Simulation summary

## surface reaction Ru(CH₃CH(CH₂)CH₃)F₄(ads) + H(ads) → RuF₄(ads) + CH₃CH(CH₃)CH₃(ads) on Al/Ru-terminated RuAl(110)
harmonic transition-state theory on optB88-vdW//rev-vdW-DF2 results
remark: the same calculation in rev-vdW-DF2 missed its lab check on barriers; a much lower path may exist
200 °C forward rate constant per site at unit coverages, log10(k/s⁻¹): -1.4
300 °C forward rate constant per site at unit coverages, log10(k/s⁻¹): 1.1
400 °C forward rate constant per site at unit coverages, log10(k/s⁻¹): 2.8
log₁₀(k_−1/s⁻¹), reverse step, per site with θ = 1 for each reacting adsorbate, T = 300 °C: -2.9

## the reaction MoH2Cp2* → MoH2(Cp)* + (Cp)* on Mo(321) precovered with 1.8 (Cp) per nm², 1.67 nm² cell
harmonic transition-state theory on rev-vdW-DF2 results
remark: this method missed its lab check on clean surfaces' barriers; an adsorbate's ring lies on the surface, and has nearly left its metal; an adsorbed state may be short-lived; it may split as it lands; the barrier may be far too high, as the path may not begin at the reactant's lowest pose; may be too fast, as any rise to the separated fragments isn't counted
log10 of the rate constant of the forward reaction in s⁻¹ at 200 °C: 6.2
log10 of the rate constant of the forward reaction in s⁻¹ at 300 °C: 7.3
log10 of the rate constant of the forward reaction in s⁻¹ at 400 °C: 8.1

## H abstraction from cod, Cu(hfac)(cod)* → Cu(cyclo[CCH₂CH₂CHCHCH₂CH₂CH])(hfac)* + H*, on C₂H₅-covered (3.8 nm⁻²) θ-CuAl₂(001) terminated by Al, 1.83 nm² cell, cod: 1,5-cyclooctadiene, hfac: hexafluoroacetylacetonate
harmonic transition-state theory on rev-vdW-DF2 results
remark: this method missed its lab check on clean surfaces' barriers; the layer rearranges into a higher form than its reference, and a lower one may exist; an adsorbed state may be short-lived; it may split as it lands; the barrier may be too high, as the path starts above the reactants' lowest state; the surface itself rearranges; may be too fast, as any rise to the separated fragments isn't counted
log10 of the rate constant of the forward reaction in s⁻¹ at 200 °C: 0.2
log10 of the rate constant of the forward reaction in s⁻¹ at 300 °C: 2.3
log10 of the rate constant of the forward reaction in s⁻¹ at 400 °C: 3.8

## the reaction H2* → 2 H* on Ir(111) precovered with 2.5 (Cp) per nm², 1.61 nm² cell
harmonic transition-state theory on optB88-vdW//rev-vdW-DF2 results
remark: the same calculation in rev-vdW-DF2 missed its lab check on clean surfaces' barriers; the saddle is mainly another motion than the bond's breaking
log10 of the rate constant of the forward reaction in s⁻¹ at 200 °C: 9.2
log10 of the rate constant of the forward reaction in s⁻¹ at 300 °C: 9.6
log10 of the rate constant of the forward reaction in s⁻¹ at 400 °C: 9.9
log₁₀(k_−1/s⁻¹), reverse step, per site with θ = 1 for each reacting adsorbate, T = 300 °C: 5.4
log10 of the reactive sticking probability at 300 °C, assuming no blocking by the layer: -2.3

## decomposition of surface-bound CH₃CH₂CH₂C to surface-bound CH₃CH₂CHC and hydrogen adatom on Rh(100)
harmonic transition-state theory on RPBE//rev-vdW-DF2 results
log10 of the rate constant of the forward reaction in s⁻¹ at 200 °C: 7.7
log10 of the rate constant of the forward reaction in s⁻¹ at 300 °C: 8.7
log10 of the rate constant of the forward reaction in s⁻¹ at 400 °C: 9.4
log₁₀(k_−1/s⁻¹), reverse step, per site with θ = 1 for each reacting adsorbate, T = 300 °C: 8.4

## reaction Ru(acac)2(CO)₂* → Ru(CH₃C(O)CHC(CH₂)O)(acac)(CO)₂* + H* on Ru(101̄5) precovered with 4.1 CH₃ per nm², 1.69 nm² cell, acac: acetylacetonate
harmonic transition-state theory on r²SCAN+rVV10//rev-vdW-DF2 results
remark: the same calculation in rev-vdW-DF2 missed its lab check on clean surfaces' barriers; may be too fast, as any rise to the separated fragments isn't counted
log10 of the rate constant of the forward reaction in s⁻¹ at 200 °C: 6.1
log10 of the rate constant of the forward reaction in s⁻¹ at 300 °C: 7.2
log10 of the rate constant of the forward reaction in s⁻¹ at 400 °C: 7.9

## reaction Ni(CH2CHCH2)(Cp)* → Ni(CH2CHCH2)* + (Cp)* on Ni/Si-terminated NiSi(111) precovered with 4.3 I per nm², 1.16 nm² cell
harmonic transition-state theory on r²SCAN+rVV10//rev-vdW-DF2 results
remark: the same calculation in rev-vdW-DF2 missed its lab check on clean surfaces' barriers; the layer rearranges into a higher form than its reference, and a lower one may exist; DFT didn't follow the whole path; may be too fast, as any rise to the separated fragments isn't counted
log10 of the rate constant of the forward reaction in s⁻¹ at 200 °C: 5.4
log10 of the rate constant of the forward reaction in s⁻¹ at 300 °C: 6.8
log10 of the rate constant of the forward reaction in s⁻¹ at 400 °C: 7.8

## the reaction C2H6* → C2H5* + H* on Mo/Si-terminated tetragonal MoSi2(110)
harmonic transition-state theory on optB88-vdW//rev-vdW-DF2 results
remark: the same calculation in rev-vdW-DF2 missed its lab check on barriers
log10 of the rate constant of the forward reaction in s⁻¹ at 200 °C: 2.8
log10 of the rate constant of the forward reaction in s⁻¹ at 300 °C: 4.4
log10 of the rate constant of the forward reaction in s⁻¹ at 400 °C: 5.6
log₁₀(k_−1/s⁻¹), reverse step, per site with θ = 1 for each reacting adsorbate, T = 300 °C: 7.9
log10 of the reaction probability per incident gas molecule at 300 °C: -7.0

## hydrogen transfer to the surface (CH₃CHCH₂* → CH₃CHCH* + H*) on Si-terminated CoSi₂(111) with an initial Si adatom density of 16.1 nm⁻², 1.12 nm² cell
harmonic transition-state theory on r²SCAN+rVV10//rev-vdW-DF2 results
remark: the same calculation in rev-vdW-DF2 missed its lab check on clean surfaces' barriers; the barrier may be too high, as the path starts above the reactants' lowest state
log10 of the rate constant of the forward reaction in s⁻¹ at 200 °C: -3.0
log10 of the rate constant of the forward reaction in s⁻¹ at 300 °C: 0.0
log10 of the rate constant of the forward reaction in s⁻¹ at 400 °C: 2.2
log₁₀(k_−1/s⁻¹), reverse step, per site with θ = 1 for each reacting adsorbate, T = 300 °C: 0.4
log10 of the reaction probability per incident gas molecule at 300 °C: -5.5

## reaction Sc(MeCp)3* → Sc(cyclo[C(CH2)CHCHCHCH])(MeCp)2* + H* on Al/Sc-terminated Al3Sc(111) precovered with 3.4 C2H5 per nm², 2.03 nm² cell
harmonic transition-state theory on optB88-vdW//rev-vdW-DF2 results
remark: the same calculation in rev-vdW-DF2 missed its lab check on clean surfaces' barriers; the surface itself rearranges; the layer rearranges into a higher form than its reference, and a lower one may exist; may be too fast, as any rise to the separated fragments isn't counted
log10 of the rate constant of the forward reaction in s⁻¹ at 200 °C: 2.6
log10 of the rate constant of the forward reaction in s⁻¹ at 300 °C: 4.3
log10 of the rate constant of the forward reaction in s⁻¹ at 400 °C: 5.5